## initially clean Cu(111) with 6.1 F atoms added per nm², recoil ejection of Cu from the surface, Cu kicked along the outward surface normal with 5.739 eV, bonded by 9 Cu-Cu and 1 Cu-F bonds, 1.44 Å beneath the topmost atom, 0.66 nm² supercell, T = 0 K, single trajectory
r2SCAN molecular dynamics results
remark: may be off, as the trajectory didn't conserve energy well
rise of the Cu (at 123.64 fs): 3.56 Å
rise of the Cu (at 149.79 fs): 4.02 Å
rise of the Cu (at 185.75 fs): 4.50 Å